We ran DFT-PBE on CsKB6H6 (F-43m) (remark: doubtful: it includes the strain energy of another functional's geometry) and found that its ΔH_mix relative to KB3H3 (Fm-3m) and CsB3H3 (Fm-3m) is 8.578 meV/atom.